Calculated properties

At the r2SCAN+rVV10 level, PdTl<sub>2</sub>BrCl<sub>3</sub> in Amm2 shows a formation energy per atom of -0.94 eV atom⁻¹.
According to r²SCAN, Ga<sub>3</sub>Mg in I4/mmm has a mean Bader atomic volume of magnesium of 6.3 Å^3 and a mean Bader atomic volume of gallium of 21.7 Å^3.
At the r2SCAN+rVV10 level, FrGaP in Immm shows a N_4s(E<sub>F</sub>) of Ga in states/(eV·Ga atom) of 0.012, a N_4p(E<sub>F</sub>) of Ga in states/(eV·Ga atom) of 0.42 and a N_3p(E<sub>F</sub>) of P in states/(eV·P atom) of 0.29.
According to r²SCAN, the 155Gd Mössbauer spectrum of Gd<sub>2</sub>FrF<sub>7</sub> in Cmmm has a gadolinium isomer shift δ<sub>IS</sub> (rel. to source in SmPd<sub>3</sub> matrix) of 0.59 mm/s, a Mössbauer quadrupole coupling of gadolinium of 3.03 mm/s, a principal EFG component V<sub>zz</sub> at the Gd site of 6.89 ×10²¹ V/m² and an electric field gradient asymmetry η at the gadolinium nucleus of 0.74.
According to r²SCAN, La8Ir4Au in R-3m has a N_5d(E<sub>F</sub>) of La in states/(eV·La atom) of 0.91, a N_4f(E<sub>F</sub>) of La in states/(eV·La atom) of 0.075, a N_5d(E<sub>F</sub>) of Ir in states/(eV·Ir atom) of 0.10 and a N_5d(E<sub>F</sub>) of Au in states/(eV·Au atom) of 0.046.
According to r2SCAN+rVV10, SnBi<sub>2</sub>Tl<sub>2</sub>O<sub>6</sub> in P-3 has a formation energy per atom of -1.28 eV atom⁻¹.
At the r²SCAN level, Ba5Sr2Mg in Pmc21 shows a magnetic moment of 0.00 μ_B/atom.
At the r²SCAN level, YScZr2As4 in P2/m shows a N_4d(E<sub>F</sub>) of Y in states/(eV·Y atom) of 0.34, a N_3d(E<sub>F</sub>) of Sc in states/(eV·Sc atom) of 0.48, a N_4d(E<sub>F</sub>) of Zr in states/(eV·Zr atom) of 1.01, a N_4s(E<sub>F</sub>) of As in states/(eV·As atom) of 0.006 and a N_4p(E<sub>F</sub>) of As in states/(eV·As atom) of 0.12.
At the r²SCAN level, Ag<sub>5</sub>YSr<sub>2</sub>S<sub>6</sub> in C2/m shows a formation energy per atom of -1.22 eV atom⁻¹.
At the r²SCAN level, NiMnNb in Imma shows a NN Mn–Ni separation of 2.43 angstrom and a NN Nb–Ni separation of 2.83 angstrom.
At the r²SCAN level, AlHf<sub>2</sub>C in R-3m shows an elastic tensor component C<sub>11</sub> of 308 GPa, an elastic tensor component C<sub>12</sub> of 60.0 GPa, an elastic tensor component C<sub>13</sub> of 66.8 GPa, an elastic tensor component C<sub>33</sub> of 260 GPa, an elastic tensor component C<sub>44</sub> of 90.9 GPa and an elastic tensor component C<sub>14</sub> of 36.4 GPa.
According to r²SCAN, Sc<sub>6</sub>Si<sub>2</sub>PSe<sub>3</sub> in C2/m has an optical dielectric constant (real part, 633 nm) of 3.6 and an absorptive part ε<sub>2</sub> of the complex permittivity for 633 nm light of 13.